Computed values

scission of surface-bound Ti(NH2)F into surface-bound TiF and NH2 on the N/Ti termination of TiN(100) by rev-vdW-DF2 (remark: the saddle is mainly another motion than the bond's breaking) -> Ti-N distance in the transition state (breaking bond) 3.44 Å, magnitude of the transition state's imaginary frequency (rigid slab) 145 cm-1, net Bader charge on the adsorbate in the transition state 0.09 e, zero-point correction to the forward barrier -0.04 eV
reaction Ti(CH3NCH2)(N(CH3)2)Cl2* → Ti(N(CH3)2)Cl2* + CH3NCH2* on Si/Ti-terminated C54-TiSi2(131) (axes a < b < c) by rev-vdW-DF2 -> Ti-N distance in the transition state (breaking bond) 2.60 Å, magnitude of the transition state's imaginary frequency (rigid slab) 155 cm-1, net Bader charge on the adsorbate in the transition state -1.48 e, zero-point correction to the forward barrier 0.00 eV
reaction Ti(N(CH3)2)4* + H* → Ti(N(CH3)2)3* + HN(CH3)2* on Al-terminated γ-TiAl(110) by rev-vdW-DF2 (remark: a lower path, on which other bonds change too, may exist) -> Ti-N distance in the transition state (breaking bond) 3.78 Å, N-H distance in the transition state (forming bond) 1.51 Å, magnitude of the transition state's imaginary frequency (rigid slab) 1220 cm-1, net Bader charge on the adsorbate in the transition state -1.07 e, zero-point correction to the forward barrier -0.09 eV